Calculated properties

tetragonal Pt₂RhW [I-4m2]; DFT (r2SCAN); N_5d(EF) of W in states/(eV·W atom): 0.93; N_4d(EF) of Rh in states/(eV·Rh atom): 0.67; N_5d(EF) of Pt in states/(eV·Pt atom): 0.44
monoclinic Ce₃Cs₂S₆ [C2/m]; r2SCAN+rVV10; N_5d(EF) of Ce in states/(eV·Ce atom): 0.010; N_4f(EF) of Ce in states/(eV·Ce atom): 4.60; N_3p(EF) of S in states/(eV·S atom): 0.005
monoclinic Ta₁₂O₃₃As [C2]; DFT (r2SCAN); N_5d(EF) of Ta in states/(eV·Ta atom): 0.002; N_4s(EF) of As in states/(eV·As atom): 0.00; N_4p(EF) of As in states/(eV·As atom): 0.001; N_2p(EF) of O in states/(eV·O atom): 0.24
La2PdGa12 [P4/nbm]; DFT (r2SCAN); N_5d(EF) of La in states/(eV·La atom): 0.35; N_4f(EF) of La in states/(eV·La atom): 0.14; N_4d(EF) of Pd in states/(eV·Pd atom): 0.12; N_4s(EF) of Ga in states/(eV·Ga atom): 0.060; N_4p(EF) of Ga in states/(eV·Ga atom): 0.17
Ca2Pd3In [R-3m]; DFT (r2SCAN); N_3d(EF) of Ca in states/(eV·Ca atom): 0.25; N_4d(EF) of Pd in states/(eV·Pd atom): 0.20; N_5s(EF) of In in states/(eV·In atom): 0.054; N_5p(EF) of In in states/(eV·In atom): 0.85
tetragonal Cu₂K₃Br₇ [I4/mmm]; r2SCAN+U+rVV10; N_3d(EF) of Cu in states/(eV·Cu atom): 0.36; N_4p(EF) of Br in states/(eV·Br atom): 0.25
Hf2ZrC3 [P-3m1]; DFT (r2SCAN); N_5d(EF) of Hf in states/(eV·Hf atom): 0.073; N_4d(EF) of Zr in states/(eV·Zr atom): 0.086; N_2p(EF) of C in states/(eV·C atom): 0.16
Zr2Ru5Si3 [Cmc21]; DFT (r2SCAN); N_4d(EF) of Zr in states/(eV·Zr atom): 0.62; N_4d(EF) of Ru in states/(eV·Ru atom): 0.76; N_3p(EF) of Si in states/(eV·Si atom): 0.23
Ca3Au2Al3 [Pnma]; DFT (r2SCAN); N_3d(EF) of Ca in states/(eV·Ca atom): 0.51; N_5d(EF) of Au in states/(eV·Au atom): 0.10; N_3p(EF) of Al in states/(eV·Al atom): 0.74
monoclinic MnCuSrSe₃ [P2₁/m]; DFT (r2SCAN); N_4d(EF) of Sr in states/(eV·Sr atom): 0.14; N_3d(EF) of Cu in states/(eV·Cu atom): 0.34; N_3d(EF) of Mn in states/(eV·Mn atom): 0.49; N_4p(EF) of Se in states/(eV·Se atom): 0.57
hexagonal Ti₄SiC₂Sb [P-6m2]; DFT (r2SCAN); N_3d(EF) of Ti in states/(eV·Ti atom): 0.73; N_3p(EF) of Si in states/(eV·Si atom): 0.21; N_2p(EF) of C in states/(eV·C atom): 0.052; N_5s(EF) of Sb in states/(eV·Sb atom): 0.020; N_5p(EF) of Sb in states/(eV·Sb atom): 0.32
Ti2NbIr [Ama2]; DFT (r2SCAN); N_3d(EF) of Ti in states/(eV·Ti atom): 0.83; N_4d(EF) of Nb in states/(eV·Nb atom): 0.67; N_5d(EF) of Ir in states/(eV·Ir atom): 0.32
tetragonal Al₂InZn₂ [I4/mmm]; DFT (r2SCAN); N_3d(EF) of Zn in states/(eV·Zn atom): 0.009; N_5s(EF) of In in states/(eV·In atom): 0.11; N_5p(EF) of In in states/(eV·In atom): 0.21; N_3p(EF) of Al in states/(eV·Al atom): 0.25
hexagonal CdPdLa [P-62m]; DFT (r2SCAN); N_5d(EF) of La in states/(eV·La atom): 1.09; N_4f(EF) of La in states/(eV·La atom): 0.14; N_4d(EF) of Pd in states/(eV·Pd atom): 0.13; N_4d(EF) of Cd in states/(eV·Cd atom): 0.008
Zr3Te [I-4]; DFT (r2SCAN); N_4d(EF) of Zr in states/(eV·Zr atom): 0.80; N_5s(EF) of Te in states/(eV·Te atom): 0.014; N_5p(EF) of Te in states/(eV·Te atom): 0.068
tetragonal InIr₂RhB [P4/mmm]; DFT (r2SCAN); N_4d(EF) of Rh in states/(eV·Rh atom): 0.95; N_5d(EF) of Ir in states/(eV·Ir atom): 0.79; N_5s(EF) of In in states/(eV·In atom): 0.001; N_5p(EF) of In in states/(eV·In atom): 0.014; N_2p(EF) of B in states/(eV·B atom): 0.019